Calculated properties

crystal, system, method, remark, ν̃_harm [cm⁻¹]
(101) surface of low cristobalite (SiO2) carrying 2.4 Me3SiO and 2.4 OH groups per nm², "band of the O-H stretch of OH bonded to Si (one mode per cell) at the reacting site before the step O-H* + SiMe3(NMe2) → O-SiMe3* + HNMe2, 1.6 nm² supercell", rev-vdW-DF2, such values missed their lab check in r2SCAN+rVV10; one of several forms of this termination, 3669